Calculated properties

r2SCAN predicts that the 12 O atoms (those within 4 Å of the defect) at interstitial H (charge -1; as H on metal; nearest metals Zn at 1.6 Å, Zn at 2.2 Å, Zn at 2.7 Å, In at 2.8 Å and Zn at 3.0 Å) in amorphous indium zinc oxide with an atomic In:Zn ratio of 2:1 (remark: not checked against measurements; a learned potential made the glass; usually not the lowest form at this charge; includes a lasting rearrangement of the glass; without the cell's charged background, about 0.2 eV higher per unit of positive charge) has an average initial-state O 1s BE shift vs. the same atoms in the defect-free cell of -0.05 eV.

HSE06 predicts that the As_Ge–F_O center in tetragonal GeO2 (charge +1, spin 1/2, about Cs symmetry, nucleus: F with 2 Ge at 1.92 to 1.98 Å, part of the defect, 2.25 Å from the atom with the most spin) (remark: this charge is never the stable one; in a test radical the isotropic part was over 25% off the all-electron value) has a smallest-magnitude ¹⁹F HFC tensor principal component of 420 MHz, a principal fluorine-19 hyperfine coupling of intermediate magnitude of 423 MHz, a principal value of A(¹⁹F) with the largest magnitude of 703 MHz and a core-electron contribution A_1c to the ¹⁹F Fermi contact term of -56.1 MHz.

rev-vdW-DF2 predicts that the band of the Hf-O stretch of O bonded to Hf and Mo (mixed with the Mo-O stretch of O bonded to three Hf and Mo; the higher in wavenumber of 2 such; one mode per cell) at the reacting site after the step O-MoO2Cl* + H2O → O-MoO2(OH)* + HCl (earlier: MoO2Cl2 binds at O-H and loses Cl as HCl) on hydroxylated (-111)-oriented monoclinic HfO2 surface with 2.3 × 10¹⁴ terminal and 2.3 × 10¹⁴ bridging OH per cm² (computational cell 1.3 nm² in area) (remark: the product may have lower forms) has an average length of the stretching bonds of 2.207 angstrom.

LC-ωPBE-D3(BJ)/SMD//B3LYP-D4 with no outer waters gives the aqueous conversion of [Mn(C2H8N2)2(H2O)2]²⁺ (octahedral, sextet, ligand bound by 4 amine N) to [Mn(C2H8N2)2(H2O)]²⁺ (trigonal bipyramidal, sextet, ligand bound by 4 amine N) (balanced by liquid water; ligand, in any protonation state: ethylenediamine) (remark: not checked against measurements) a change in standard Gibbs free energy at 25 °C of 4.6 kJ mol⁻¹.

RPBE//rev-vdW-DF2 gives the reaction 1/2 [Cu(iPr-amd)]2(g) + 1/4 O2(g) → Cu(s) + CH3CH(CH3)NC(CH3)NC(CH3)CH3(g) + 1/2 H2O(g) (iPr-amd: N,N'-diisopropylacetamidinate) (remark: this method missed its lab check, putting depositions too far uphill) a reaction energy (electronic) of -0.97 eV, a thermodynamic driving force as ΔG of reaction at 200 °C, each gas at 1 bar of -1.78 eV, a thermodynamic driving force as ΔG of reaction at 300 °C, each gas at 1 bar of -1.94 eV and a thermodynamic driving force as ΔG of reaction at 400 °C, each gas at 1 bar of -2.09 eV.

G0W0@ωB97X-D3(BJ)//ωB97X-D3(BJ) gives gaseous Pt(CO)3(PH3) (name: tricarbonyl(phosphine)platinum) (remark: not checked against measurements) an electron binding energy of occupied level 1, numbered downward from the highest with degenerate levels taken together of 8.3 eV, an electron binding energy of occupied level 2, numbered downward from the highest with degenerate levels taken together of 8.7 eV, an electron binding energy of occupied level 3, numbered downward from the highest with degenerate levels taken together of 10.7 eV, an electron binding energy of occupied level 4, numbered downward from the highest with degenerate levels taken together of 13.2 eV, an electron binding energy of occupied level 5, numbered downward from the highest with degenerate levels taken together of 14.5 eV and an electron binding energy of occupied level 6, numbered downward from the highest with degenerate levels taken together of 15.8 eV.

HSE06 on r2SCAN geometries gives an O atom (bonded to 1 In and 3 Zn; 3.08 Å from the defect) at interstitial H (charge -1; as a hydroxyl; nearest metals Zn at 2.3 Å, Zn at 2.3 Å, Zn at 2.5 Å, Zn at 2.6 Å and Zn at 2.8 Å) in amorphous mixed oxide of indium, gallium and zinc in the atomic proportions 2:1:3 (remark: such values missed their lab check; a learned potential made the glass; metals trap two of the electrons, and in HSE06 such forms are almost never as stable as charge +1; includes a lasting rearrangement of the glass) a ¹⁷O C_Q of 1.42 MHz.

r2SCAN gives H_i defect in amorphous In-Ti oxide, cation ratio In:Ti = 5:1 (q = -1, H–In = 1.86 and 2.08 Å, nearest O at 2.44 Å from H) (remark: a learned potential made the glass; this method's wavenumbers just missed their lab check) a highest hydrogen mode frequency, harmonic of 1478 cm-1 and a Q_B(H) of -0.48 e.

r2SCAN+rVV10//rev-vdW-DF2 gives the reaction AlH(Cp)* → Al(Cp)* + H* on Al/Ru-terminated RuAl(110) (remark: this method puts whole depositions too far uphill; an adsorbate's ring lies on the surface, and has nearly left its metal; the slab's lower magnetic state isn't used) a ΔE of reaction with adsorbates at infinite separation of 0.10 eV.

r2SCAN gives layered hexagonal (held flat) Al0.67Sc0.33N with C on 2.08% of the anion sites and O on 2.08% of the anion sites (σ = 0, single SQS configuration, Al32Sc16CN46O) (remark: not checked against measurements) a lattice parameter a of 3.430 angstrom and a c-axis length of 4.311 angstrom.

LAK on r2SCAN geometries gives a Ga atom (bonded to 4 O at 1.81 to 1.88 Å) in amorphous indium gallium oxide with an atomic In:Ga ratio of 3:1 (quenched, defect-free, sample ID 5) (remark: such values missed their lab check; a learned potential made the glass) a C_Q(⁷¹Ga) of 13.9 MHz.

HSE06 predicts that an O atom (bonded to 3 Hf at 2.01 to 2.14 Å; 2.9 Å from the defect's centre; 2.4 Å into the amorphous HfO2 from the interface) at an O vacancy with added 2 H (charge 0; 0.6 Å into the amorphous HfO2 from the interface) in a stack of bilayer of a-HfO2 on top of a-SiO2 (remark: one small model of the interface; includes a wider rearrangement of the stack) has a ground-state IAO charge of O of -0.77 e.

RPBE gives NbN (Fm-3m) (under a constant hydrostatic pressure of 4 GPa, in tension along [111], other stresses relaxed, stress and strain counted from the hydrostatic state) (remark: in r2SCAN the structure is unstable, or nearly so, even before it's strained) a true tensile stress σ at ε = 45% of 92.7 GPa, a true tensile stress σ at ε = 47.5% of 94.0 GPa, a true tensile stress σ at ε = 50% of 94.5 GPa, a true tensile stress σ at ε = 52.5% of 94.6 GPa, a true tensile stress σ at ε = 55% of 94.0 GPa and a true tensile stress σ at ε = 57.5% of 92.8 GPa.

rev-vdW-DF2 gives the Mo adatom on single-layer 1T-SnS2 (adsorption only, no surface reaction) (remark: the same calculation in r2SCAN+rVV10 missed its lab check) a binding energy relative to the free atom (positive = bound) of 5.65 eV.

RPBE on r2SCAN geometries predicts that vacancy-assisted iron migration in hexagonal MoC (P-6m2, hexagonal) (substituting for Mo, as a complex with a vacant Mo site) (remark: not checked against measurements; activation energies built on it missed their lab check) has an activation energy for migration within the (001) plane of 2.91 eV, an upper bound on the migration barrier for three-dimensional diffusion of 3.28 eV and an energy of the highest solute–vacancy exchange transition state above the lowest-energy solute–vacancy pair of 2.26 eV.

rev-vdW-DF2//r2SCAN+rVV10 predicts that the reaction GeCl2(g) + H* → GeHCl2* (insertion in a surface bond) at a surface Ge atom on Ge(111)-H surface (slab model with a 1.25 nm² lateral cell) (remark: not checked against measurements) has an adsorption energy before reaction (negative if bound) of -0.47 eV and a reaction energy ΔE, separated reactants → product of -0.83 eV.